Calculated properties

1. InGa3SeS3 in P63/mmc: HSE computed band gap 2.56 eV
2. Sc2Se3(001) surface in Fddd: HSE06, as a correction to r2SCAN+rVV10 ionisation energy by HSE06 at the most stable face 5.43 eV, electron affinity by HSE06 4.05 eV
3. CoAl3(10-12) surface in P63/mmc, spin-unpolarized: r²SCAN surface energy 1.63 J/m2
4. TaSn2(010) surface in Fddd: GGA-PBEsol work function 4.20 eV
5. CaGeOSe2 in P212121: r2SCAN+rVV10 density 4.24 g/cm³, energy above competing phases 25 meV/atom, cohesive energy 4.49 eV/atom
6. Al5Si4C4N5 in P3m1: r2SCAN+rVV10 shear modulus 157 GPa, Young's modulus 379 GPa
7. CaY8PtTe8 in R-3, (2-1-16) surface: r²SCAN (remark: on (2−1−16), next to Pt and Y) barrier to splitting adsorbed H2 in r2SCAN 0.22 eV, transition-state energy for splitting H2 in r2SCAN 0.00 eV, energy of H2's fragments side by side in r2SCAN -0.63 eV
8. Co5Al4Ge2(0001) surface in P-3m1, slab: large: BEEF-vdW, on RPBE's structures adsorption energy of COOH by BEEF-vdW -0.12 eV, adsorption energy of HCOO by BEEF-vdW -0.53 eV, adsorption energy of COOH less that of HCOO by BEEF-vdW 0.41 eV